{"formula": "CrAg2Si", "sg": "P4/nmm, #129", "xc": "r²SCAN", "remark": "the magnetic order is undecided", "magnetic moment per atom [μ_B/atom]": 0.1}
{"formula": "Pd2CuF6", "sg": "P21/c, #14", "xc": "r²SCAN", "ρ [g/cm³]": 5.49, "energy above the lowest-energy combination of other phases [meV atom⁻¹]": 10, "cohesive energy [eV atom⁻¹]": 3.47}
{"formula": "TiSc2SrS6", "sg": "P-3m1, #164", "xc": "r²SCAN", "formation enthalpy [eV atom⁻¹]": -1.9}
{"formula": "Zn7Fe22O40", "sg": "Cm", "xc": "r2SCAN+U", "shear elastic modulus [GPa]": 73, "Young's modulus [GPa]": 192}
{"formula": "Rh3B2", "sg": "C2/m, #12", "case": "nonmagnetic calculation", "xc": "r²SCAN", "volume [Å³/atom]": 11}
{"formula": "AlSiNSeF2", "sg": "Pm, #6", "xc": "r2SCAN+rVV10", "energy above the lowest-energy combination of other phases [meV atom⁻¹]": 102, "cohesive energy [eV atom⁻¹]": 5.20}
{"formula": "Al2ZnSrS5", "sg": "P21, #4", "xc": "r²SCAN", "volume [Å³/atom]": 23}
{"formula": "Co4Si3", "sg": "P21/m, #11", "xc": "r²SCAN", "volume [Å³/atom]": 10}
{"formula": "Ta2NO7", "sg": "C2/m", "xc": "r2SCAN+rVV10", "highest magnetic moment on any atom [Bohr magnetons]": 0.39, "magnetic polarization J [T]": 0.08, "magnitude of the spin polarisation of the Fermi-level density of states [%]": 99, "min(E_non-FM) − E_FM [meV per magnetic atom]": 14}
{"formula": "L10 PtNi", "sg": "P4/mmm, #123", "experiment": "Pt0.5Ni0.5 (alloy, Fm-3m): formation enthalpy -9.264 kJ/mol (298 K, solid solution, from solid Pt and Ni)", "xc": "r²SCAN", "formation enthalpy [eV atom⁻¹]": -0.1}
{"formula": "magnesium polonide", "sg": "F-43m, #216", "xc": "r²SCAN", "energy of the rocksalt phase relative to this phase [meV atom⁻¹]": 72}
{"formula": "FeF4", "sg": "Fdd2", "case": "transition: Néel", "xc": "r2SCAN+U fit to orders, Monte Carlo", "Néel temperature from energy mapping [K]": 23}
{"formula": "lithium pertechnetate", "sg": "P-1, #2", "xc": "HSE06", "theoretical minimum vertical gap between the valence and conduction bands [eV]": 4.81}
{"formula": "BC3N", "sg": "P3m1, #156", "xc": "r²SCAN", "volume [Å³/atom]": 10}
{"formula": "CaFe8In4V2O24", "sg": "P-3m1", "xc": "r2SCAN+U", "highest magnetic moment on any atom [Bohr magnetons]": 3.85, "magnetic polarization J [T]": 0.00, "min(E_non-FM) − E_FM [meV per magnetic atom]": -192}
{"formula": "Ca2Ti5O12", "sg": "P-1", "xc": "r²SCAN", "shear elastic modulus [GPa]": 77, "Young's modulus [GPa]": 201}